Compound	System	Theory	Remark	Segregation energy from its most stable form, which pushes one Co off its site into an interstice, in bulk CoSi2 (negative if bound) (most stable site) [eV]
interstitial F at the coincidence interface of Si-terminated CoSi2(111) with Si-terminated 3C-SiC(111)	one solute atom per 1.10 nm², matched at 9:13 surface cells, rotated by 13.9°, SiC strained by 1.5% and 1.5%	r2SCAN	not checked against measurements; an idealized interface, with no sites tried inside the SiC	-1.97